Calculated properties

crystal  symmetry  system  measured  theory  remark  low-frequency dielectric constant
orthorhombic Mg₂Zn₃Se₄Te  Imm2  under an applied pressure of 4 GPa  -  r2SCAN meta-GGA  -  8.0
cubic NaBaAlH₆  F4̄3m  -  -  r2SCAN meta-GGA  -  13.6
orthorhombic BaAlGaSe₄  Ama2  +3% strain applied along the [001] axis  -  DFT (PBEsol)  -  9.5
Cs2LiAuF6  I4/mmm  +2.25% shear strain between [110] and [001]  -  r2SCAN meta-GGA  -  11.4
rhombohedral CsYSe₂  R3̄m  lattice fixed to that of CsLaSe₂  -  DFT (PBEsol)  -  16.1
monoclinic Cd₂BeZnS₂Se₂  Pm  -  -  DFT (PBEsol)  -  9.5
Cs2NaTaSe4  I-42m  -  -  r2SCAN meta-GGA  -  7.5
monoclinic Cu₄Zn₂Si₂SeS₇  Pm  -  -  DFT (PBEsol)  doubtful  9.9
monoclinic YAgSe₂  C2/m  (010) plane strained biaxially by +0.5%  -  DFT (PBEsol)  -  15.3
monoclinic Ba₂CaWO₆  C2/m  -  -  r2SCAN meta-GGA  -  26.1
tetragonal AlP  P4₂/mnm  (100) plane strained biaxially by -3%  unstrained AlP (zincblende, F-43m): static permittivity 9.8 (298 K)  DFT-LDA  -  10.7
Mg5S3Se2  Cm  -2.4% biaxial strain in the (001) plane  -  DFT (PBEsol)  -  6.9